## Ge(001)-(2×1):Cl surface, apart from the reacting sites, reaction SiCl2(g) → SiCl2* (addition to dangling bonds; the Si atom bridges the two sites) at the two atoms of one dimer (bare Ge and bare Ge), periodic surface cell, 2.56 nm²
r2SCAN+rVV10 results
length of the new Si-Ge bond in the product (shorter of two): 2.37 Å
length of the new Si-Ge bond in the product (longer of two): 2.37 Å